Formula; System; Functional; Remark; (+/-) level's depth below the conduction band minimum [eV]; (+/-) level relative to the valence band maximum [eV]
amorphous InGaZnO4 with one O atom replaced by N; at an O site originally bonded to Ga at 1.93 Å, Zn at 1.95 Å, Ga at 1.97 Å; DD-PBE0; "a learned potential made the glass; not checked against measurements, and a related check on crystals missed; one site in one model; includes a lasting rearrangement of the glass"; 1.03; 2.57